DFT results

r2SCAN run on MnP-type PdSi (space group Pnma), Mn substituting for Pd, 1 in 16 finished: N(E) within ~0.4 eV of EF = 0.261 states/eV per atom
r2SCAN run on Mn3WFe2B4 (space group Amm2) (remark: doubtful: it includes the strain energy of another functional's geometry) finished: heat of formation = -0.33 eV atom⁻¹